Simulation summary

manganese titanium gallium sulfide Mn<sub>2</sub>Ti<sub>3</sub>GaS<sub>8</sub> in R-3m, rhombohedral; MACE-MPA-0 (machine-learned potential) (remark: not the ground state; without LO-TO splitting); highest zone-center phonon frequency 351 cm⁻¹
indium gallium phosphide InGa<sub>5</sub>P<sub>6</sub> in Pmm2, orthorhombic; PET-OMat-S (machine-learned potential) (remark: without LO-TO splitting); highest zone-center phonon frequency 370 cm⁻¹
C<sub>14</sub>H<sub>4</sub>Cl<sub>6</sub>N<sub>4</sub> in P-1, triclinic; PET-MAD-S 1.6+D3(BJ) (machine-learned potential) (remark: without LO-TO splitting); highest zone-center phonon frequency 3200 cm⁻¹
CoNi3Fe2 in P3m1; MACE-MPA-0 (machine-learned potential) (remark: without LO-TO splitting); highest zone-center phonon frequency 271 cm⁻¹
ScPt6Cd in P4/mmm; HSEsol (remark: without LO-TO splitting); highest zone-center phonon frequency 260 cm⁻¹
indium aluminum oxide In<sub>6</sub>Al<sub>2</sub>O in Fm-3m, cubic; r2SCAN (remark: without LO-TO splitting); highest zone-center phonon frequency 195 cm⁻¹
Ca2HfBiO6 in C2/m; SevenNet-0 (machine-learned potential) (remark: without LO-TO splitting); highest zone-center phonon frequency 684 cm⁻¹
WCuAl intermetallic in Imma, orthorhombic; MACE-MPA-0 (machine-learned potential) (remark: without LO-TO splitting); highest zone-center phonon frequency 503 cm⁻¹
GaAgKBO<sub>4</sub> in I-4, tetragonal; SevenNet-l3i5 (machine-learned potential) (remark: without LO-TO splitting); highest zone-center phonon frequency 843 cm⁻¹
Ni<sub>2</sub>In intermetallic in Fd-3m, cubic; PET-OMat-S (machine-learned potential) (remark: without LO-TO splitting); highest zone-center phonon frequency 318 cm⁻¹
MgSc<sub>2</sub>Fe intermetallic in P4/mmm, tetragonal, -1% biaxial strain in the (001) plane; HSE06 (remark: without LO-TO splitting); highest zone-center phonon frequency 294 cm⁻¹
Mn<sub>2</sub>Fe<sub>2</sub>Ni<sub>3</sub> intermetallic in R3m, rhombohedral; PET-OMat-S (machine-learned potential) (remark: without LO-TO splitting); highest zone-center phonon frequency 296 cm⁻¹
rubidium lithium zirconium telluride Rb<sub>2</sub>Li<sub>2</sub>ZrTe<sub>4</sub> in C222, orthorhombic; PBEsol (remark: without LO-TO splitting); highest zone-center phonon frequency 372 cm⁻¹
Tl2TeCl4I2 in I4/m; PET-OMat-S (machine-learned potential) (remark: without LO-TO splitting); highest zone-center phonon frequency 254 cm⁻¹
Ta2CrCo in P4/mmm; HISS (remark: without LO-TO splitting); highest zone-center phonon frequency 330 cm⁻¹
hexagonal USi<sub>2</sub>, +3% biaxial strain in the (10-10) plane, other dimensions held; PBEsol (remark: without LO-TO splitting); highest zone-center phonon frequency 440 cm⁻¹